| crystal | symmetry | method | formation energy [eV atom⁻¹] |
|---|---|---|---|
| TaGaC | Cmce, no. 64 | r2SCAN | -0.41 |